Calculated properties

When YGa₂ in P6/mmm, No. 191 is calculated with PET-OMAD-S (machine-learned potential), the shear modulus (Hill average) is 54.07 GPa, the Young's modulus (Hill average) is 130.1 GPa, the elastic constant C11 is 172.9 GPa, the elastic constant C12 is 53.71 GPa, the elastic constant C13 is 32.91 GPa and the elastic constant C33 is 101.2 GPa.
When SrTl in Pm-3m, No. 221 is calculated with PET-OMAD-S (machine-learned potential), the shear modulus (Hill average) is 10.96 GPa, the Young's modulus (Hill average) is 28.96 GPa, the elastic constant C11 is 31.26 GPa, the elastic constant C12 is 24.80 GPa, the elastic constant C44 is 23.24 GPa and the Poisson's ratio (Hill average) is 0.321.
We ran PET-OMat-S (machine-learned potential) on Ni₃Ti₂S₂ in R-3m, No. 166 and found that its shear modulus (Hill average) is 50.55 GPa, its Young's modulus (Hill average) is 134.4 GPa, its elastic constant C11 is 181.6 GPa, its elastic constant C12 is 86.87 GPa, its elastic constant C13 is 102.0 GPa and its elastic constant C33 is 259.3 GPa.
When MgCdSe2 in P-4m2 is calculated with LDA, the shear modulus (Hill average) is 15.06 GPa, the Young's modulus (Hill average) is 41.35 GPa, the elastic constant C11 is 80.75 GPa, the elastic constant C12 is 36.32 GPa and the elastic constant C13 is 48.06 GPa.
When Ca3BN3 in P4/mmm is calculated with PBEsol, the shear modulus (Hill average) is 27.85 GPa, the Young's modulus (Hill average) is 75.49 GPa, the elastic constant C11 is 175.1 GPa, the elastic constant C12 is 39.67 GPa and the elastic constant C13 is 49.30 GPa.
We ran PET-OMAD-S (machine-learned potential) on ZrCu₂Zn in Fm-3m, No. 225 and found that its shear modulus (Hill average) is 33.92 GPa, its Young's modulus (Hill average) is 93.47 GPa, its elastic constant C11 is 154.1 GPa, its elastic constant C12 is 114.0 GPa, its elastic constant C44 is 48.18 GPa and its Poisson's ratio (Hill average) is 0.378.
We ran PBEsol on tetragonal LaVO4 in I41/amd and found that its shear modulus (Hill average) is 34.84 GPa, its Young's modulus (Hill average) is 95.05 GPa, its elastic constant C11 is 199.3 GPa, its elastic constant C12 is 38.72 GPa and its elastic constant C13 is 78.04 GPa.
We ran LDA on antifluorite lithium selenide in Fm-3m, No. 225 and found that its shear modulus (Hill average) is 28.46 GPa, its Young's modulus (Hill average) is 68.56 GPa, its elastic constant C11 is 73.09 GPa, its elastic constant C12 is 21.45 GPa and its elastic constant C44 is 30.37 GPa.